Computed values

At the r2SCAN level, InKO₂ (P6₃/mmc) (remark: without LO-TO splitting) shows a highest zone-center phonon frequency of 515 cm-1.
At the r2SCAN level, Ba₂HFI₂ (P4̄m2) (on the lattice of Ba2HFBr2) (remark: without LO-TO splitting) shows a highest zone-center phonon frequency of 844 cm-1.
According to PBEsol, Ga₄In₂NP₄As (P1) (remark: without LO-TO splitting) has a highest zone-center phonon frequency of 537 cm-1.
At the r2SCAN level, SnSi4Ge2C (Cm) (-4.5% biaxial strain in the (001) plane, other dimensions held) (remark: without LO-TO splitting) shows a highest zone-center phonon frequency of 804 cm-1.
At the r2SCAN level, Mg2CoSn (P63/mmc) (+1% uniaxial strain along [11-20]) (remark: without LO-TO splitting) shows a highest zone-center phonon frequency of 289 cm-1.
According to PBEsol, AlGaAs₂ (Pmc2₁) (remark: without LO-TO splitting) has a highest zone-center phonon frequency of 359 cm-1.
According to PET-MAD-S 1.6 (machine-learned potential), Zr₃Sn (I4/mmm) (remark: without LO-TO splitting) has a highest zone-center phonon frequency of 220 cm-1.
According to PBEsol, Sc3InO6 (P-3m1) (remark: without LO-TO splitting) has a highest zone-center phonon frequency of 657 cm-1.
At the r2SCAN level, Al₂InSc₃N₆ (P3̄m1) (remark: without LO-TO splitting) shows a highest zone-center phonon frequency of 735 cm-1.
At the r2SCAN level, Ga₃AsSb₂ (I4̄m2) (remark: without LO-TO splitting) shows a highest zone-center phonon frequency of 243 cm-1.
At the PBEsol level, Zr3Ag3Cu2 (P-62m) (remark: without LO-TO splitting) shows a highest zone-center phonon frequency of 210 cm-1.
According to PBEsol, Sc2PBi (P63/mmc) (+0.5% biaxial strain in the (11-20) plane) (remark: without LO-TO splitting) has a highest zone-center phonon frequency of 341 cm-1.
According to PBEsol, Zn₂Hg₃Se₅ (R3m) (remark: without LO-TO splitting) has a highest zone-center phonon frequency of 220 cm-1.
According to HSE06, CaSr₃Br₈ (I4/mmm) (+1.5% uniaxial strain along [001]) (remark: without LO-TO splitting) has a highest zone-center phonon frequency of 151 cm-1.
According to r2SCAN, VZnAgO₄ (I4̄) (+1.6% biaxial strain in the (100) plane) (remark: without LO-TO splitting) has a highest zone-center phonon frequency of 848 cm-1.
At the PET-OMat-S (machine-learned potential) level, NiFe₂Mn (I4/mmm) (+2% biaxial strain in the (001) plane) (remark: without LO-TO splitting) shows a highest zone-center phonon frequency of 260 cm-1.
According to PET-OMAD-S (machine-learned potential), VScBa₂O₆ (Fm3̄m) (remark: without LO-TO splitting) has a highest zone-center phonon frequency of 743 cm-1.
According to r2SCAN, Sc₂Sr₃O₆ (I4/mmm) (-2.4% biaxial strain in the (001) plane) (remark: without LO-TO splitting) has a highest zone-center phonon frequency of 665 cm-1.
According to MACE-MPA-0 (machine-learned potential), V3Mo (Cmcm) (remark: without LO-TO splitting) has a highest zone-center phonon frequency of 286 cm-1.
According to rVV10, TeICl (P1) (remark: without LO-TO splitting) has a highest zone-center phonon frequency of 305 cm-1.
At the r2SCAN level, Pd₃Se₂ (R32) (remark: without LO-TO splitting) shows a highest zone-center phonon frequency of 213 cm-1.
According to PET-OMat-S (machine-learned potential), CuRh₅ (P4/mmm) (remark: without LO-TO splitting) has a highest zone-center phonon frequency of 237 cm-1.
According to r2SCAN, Li2MgZnBi2 (P-4m2) (on the lattice of Li2MgZnSb2) (remark: without LO-TO splitting) has a highest zone-center phonon frequency of 359 cm-1.
According to r2SCAN, Co₂Ru₃Mo (P6̄m2) (remark: without LO-TO splitting) has a highest zone-center phonon frequency of 258 cm-1.